PET-OMat-S (machine-learned potential) predicts that NiCuAl [I4mm] has a formation enthalpy of -0.3 eV/atom.
PBEsol predicts that Al3 Bi1 O6 [#146] has a formation enthalpy of -2.6 eV/atom.
r2SCAN predicts that Zr2HfTiO8 [Immm] (remark: doubtful: it includes the strain energy of another functional's geometry) has a formation enthalpy of -3.7 eV/atom.
PBE predicts that TiSn2O6 [C222] has a formation enthalpy of -1.8 eV/atom.
PBEsol predicts that ordered Sr0.5Ca0.5Te [#123] has a formation enthalpy of -1.7 eV/atom.
r2SCAN+rVV10 gives Br1 O1 Ti1 [#59] a formation enthalpy of -2.5 eV/atom.
PBE+D3(BJ) predicts that a two-dimensional structure of La1 Lu1 Te6 [#38] (1-layer) has a formation enthalpy of -0.9 eV/atom.
PBEsol gives ordered Ge0.5Si0.5O2 [#65] a formation enthalpy of -2.3 eV/atom.
PBE predicts that cubic Na3SbSe4 [I-43m] has a formation enthalpy of -0.7 eV/atom.
PBE gives chalcopyrite CuGaSe2 [#122] a formation enthalpy of -0.5 eV/atom. When it is measured, the formation enthalpy is -316.6 kJ/mol.
r2SCAN gives ordered Sn0.125Si0.375Ge0.5 [#215] a formation enthalpy of 0.1 eV/atom.
SevenNet-l3i5+D3(BJ) (machine-learned potential) predicts that a two-dimensional structure of ordered SnS1.75Se0.25 [#8] (1-layer) has a formation enthalpy of -0.4 eV/atom.
PBEsol predicts that ordered Mg0.5Zn0.5SnO3 [#146] has a formation enthalpy of -1.9 eV/atom.
PBEsol gives KLaZr2O6 [I-42m] a formation enthalpy of -3.3 eV/atom.
r2SCAN gives Al1 In1 N6 Sc4 [#65] a formation enthalpy of -1.6 eV/atom.
PBEsol predicts that Mn2 O7 V2 [#12] has a formation enthalpy of -2.1 eV/atom.
PBEsol predicts that Ru7Rh3 [P-6m2] has a formation enthalpy of 0.0 eV/atom.
PBEsol gives ordered Hg0.5Cd0.5S0.5Te0.5 [#160] (remark: doubtful: it includes the strain energy of another functional's geometry) a formation enthalpy of -0.3 eV/atom.
PBE gives ordered Ge1.5Sn1.5N4 [#6] (remark: doubtful: it includes the strain energy of another functional's geometry) a formation enthalpy of 0.2 eV/atom.
PBEsol predicts that B20 FeSi has a formation enthalpy of -0.6 eV/atom. Experiment gives it a formation enthalpy of -80.6 kJ/mol (298 K).
PBEsol predicts that Sr2HfZrO6 [Pmna] has a formation enthalpy of -3.5 eV/atom.
r2SCAN predicts that Hg1 Pb1 S2 [#160] has a formation enthalpy of -0.3 eV/atom.
rVV10 predicts that Hf5Al2C3 [R-3m] (remark: doubtful: it includes the strain energy of another functional's geometry) has a formation enthalpy of -0.7 eV/atom.
LDA predicts that 4H-SnS2 [#186] (remark: doubtful: it includes the strain energy of another functional's geometry) has a formation enthalpy of -0.5 eV/atom. In the lab, SnS2 (berndtite, P-3m1) shows a formation enthalpy of -40 kcal/mol.
PBEsol predicts that RhCuAl2 [P4/mmm] has a formation enthalpy of -0.6 eV/atom.
PET-OMAD-S (machine-learned potential) predicts that Be1 Cd1 P4 Sn2 [#82] has a formation enthalpy of -0.1 eV/atom.
SevenNet-l3i5 (machine-learned potential) predicts that Mo1 Sn2 [#180] (remark: doubtful: it relaxed to a cell whose proportions differ from the given one's by over 8%) has a formation enthalpy of 0.3 eV/atom.
LDA predicts that ordered Ga0.8Al0.2P0.6Sb0.4 [#8] has a formation enthalpy of -0.3 eV/atom.
PBEsol gives Al2 C4 Mo3 Nb3 [#164] a formation enthalpy of -0.4 eV/atom.
PET-OMat-S (machine-learned potential) predicts that Ag2CuNiAu4Sn4 [C2/m] has a formation enthalpy of -0.1 eV/atom.
PBEsol predicts that Ba3 S6 Sc2 [#139] has a formation enthalpy of -2.1 eV/atom.
PET-OMAD-S (machine-learned potential) predicts that As3 Cs8 I4 Mg4 Sb1 [#1] has a formation enthalpy of -0.9 eV/atom.